Calculated properties

HSE06 + spin-orbit coupling gives monoclinic Ba3Si2P4 in C2/c a undoped conductivity over relaxation time (600 K) of 4.2e-05 ×10¹⁸ per Ω m s and a undoped conductivity over relaxation time (900 K) of 0.0043 ×10¹⁸ per Ω m s. r²SCAN gives rhombohedral Ga3O3(AsO4) in R3m a mean on site force constant (Ga) of 306 N/m, a mean on site force constant (As) of 839 N/m and a mean on site force constant (O) of 289 N/m. r²SCAN predicts that RbSm2CuS4 in Cmcm (at 600 K) has a lattice thermal conductivity within one 100 nm grain (a) of 1.5 W/(m K), a lattice thermal conductivity within one 100 nm grain (b) of 0.80 W/(m K) and a lattice thermal conductivity within one 100 nm grain (c) of 0.92 W/(m K). r²SCAN predicts that trigonal Ca3Ga3NbSi2O14 in P321 has an elastic constant (C11) of 159 GPa, an elastic constant (C12) of 76.8 GPa, an elastic constant (C13) of 79.6 GPa, an elastic constant (C33) of 228 GPa, an elastic constant (C44) of 31.1 GPa and an elastic constant (C14) of 0.1 GPa.